hexagonal CaAl<sub>3</sub>(20-23) in P6<sub>3</sub>/mmc by r2SCAN meta-GGA -> surface formation energy 0.92 J/m^2
CaNiP2O7 in P21/c, (100) surface, on: cation by r2SCAN+U -> ΔE<sub>ads</sub>(CO) at a metal/metalloid cation site -0.58 eV, ΔE<sub>ads</sub>(H<sub>2</sub>O) at a metal/metalloid cation site -0.98 eV, E<sub>ads</sub>(CO) − E<sub>ads</sub>(H<sub>2</sub>O) on a metal or metalloid ion 0.40 eV
orthorhombic TaVB<sub>2</sub> in Cmcm by DFT (PBEsol) -> compression modulus 296 GPa
monoclinic Mo<sub>2</sub>Tc<sub>2</sub>C<sub>3</sub> in C2/m by r2SCAN meta-GGA -> total magnetic moment per atom 0.00 μB per atom
tetragonal Ta<sub>10</sub>O<sub>11</sub> in P4/mmm by r2SCAN meta-GGA -> modulus of elasticity in shear 71 GPa, elastic modulus 190 GPa
Hf3Zr5O15 in P1, start: r²SCAN by GW (G₀W₀@r2SCAN) -> theoretical band gap E<sub>g</sub> 2.08 eV
rhombohedral Ba<sub>3</sub>ZnO<sub>4</sub>(0001) in R-3c by r2SCAN meta-GGA -> surface formation energy 0.53 J/m^2
HgTe in Pnnm by the study of doping limits (r2SCAN+rVV10, against HSE06's band edges) -> p-type pinning energy relative to the VBM -0.16 eV, n-type pinning energy below the CBM -0.11 eV
cubic ScTiFe<sub>4</sub>(111) in F-43m by r2SCAN meta-GGA -> surface formation energy 2.33 J/m^2
tetragonal Y<sub>8</sub>Bi<sub>7</sub>Te<sub>9</sub> in P-4m2 by r2SCAN+rVV10 -> compression modulus 64 GPa
orthorhombic Zr<sub>4</sub>IrPt<sub>3</sub>Au<sub>4</sub> in Amm2 by DFT-LDA -> theoretical band gap E<sub>g</sub> 0.00 eV
monoclinic Tl<sub>2</sub>ThTe<sub>3</sub>(001) in P2<sub>1</sub>/m by r2SCAN+rVV10 -> ionisation energy 4.61 eV
monoclinic Sc<sub>2</sub>WC<sub>2</sub> in C2/c, He at an interstitial site by r2SCAN meta-GGA (remark: in a cell of 20 atoms) -> single-atom helium binding energy in the host -2.00 eV, partial atomic volume of a single added He atom 5.5 Å³
NaLaNi4In4 in P2/m, (100) surface, no spin by DFT (PBEsol) -> surface formation energy 0.57 J/m^2
Na2BiSbO6 in Pnn2 by r2SCAN meta-GGA -> modulus of elasticity in shear 49 GPa, elastic modulus 127 GPa
tetragonal Ra<sub>9</sub>Hg<sub>2</sub>Se<sub>9</sub> in I4/mmm by r2SCAN+rVV10 -> modulus of elasticity in shear 16 GPa, elastic modulus 42 GPa
orthorhombic HfFeP in Pnma by r2SCAN meta-GGA -> theoretical band gap E<sub>g</sub> 0.00 eV
tetragonal Ca<sub>9</sub>Nb<sub>2</sub>O<sub>9</sub> in I4/mmm by r2SCAN meta-GGA -> atomic volume 14.4 Å^3/atom
NaCaSn3GeAs4 in R-3m by HSE06 hybrid DFT -> theoretical band gap E<sub>g</sub> 0.00 eV
K3Rh9In3Sn8 in P-6m2 by r2SCAN+rVV10 -> atomic volume 23.9 Å^3/atom
monoclinic K<sub>2</sub>Nd<sub>18</sub>Te<sub>21</sub> in C2/m by r2SCAN+rVV10 -> modulus of elasticity in shear 18 GPa, elastic modulus 48 GPa
orthorhombic SrIn<sub>2</sub>S<sub>4</sub> in Cccm by r2SCAN meta-GGA -> compression modulus 36 GPa
orthorhombic Ac<sub>3</sub>O<sub>3</sub>(BO<sub>3</sub>) in Cmc2<sub>1</sub>, (110)-oriented surface by r2SCAN meta-GGA -> ionisation energy 3.76 eV
orthorhombic Co<sub>2</sub>NiGe<sub>3</sub>(201) in Cmmm by r2SCAN meta-GGA -> workfunction 4.68 eV